Task: estimate the r2SCAN result for Pt3Au (Pm-3m, No. 221) (remark: doubtful: it includes the strain energy of another functional's geometry).
Answer: energy of mixing from Pt and Au in the Fm-3m structure 59.51 meV/atom